Computed values

Q: What does r2SCAN+rVV10 give for the etch step *Zn + *SH + HBr(g) → *Zn-Br + H2S(g) (HBr turning SH into H2S) on zinc-blende ZnS(110), with one H2S for each top Zn, a third of them split into SH and H (A = 1.22 nm² per surface cell) (remark: the reference surface relaxed to a lower form)?
A: The ZPVE correction to the adsorption energy before reaction is 0.02 eV and the difference in zero-point vibrational energy between the separated products and the separated reactants is 0.01 eV.

Task: estimate the ωB97M-V/SMD//B3LYP-D4 with 12 explicit outer waters result for aqueous [Bi(H2PO4)(OH)(H2O)4]⁺ (pentagonal pyramidal, singlet, ligand bound by 1 phosphoryl O, protonated at phosphoryl O ×2; ligand, in any protonation state: phosphate).
Answer: total intrinsic atomic orbital (IAO) charge on the outer waters 0.32 e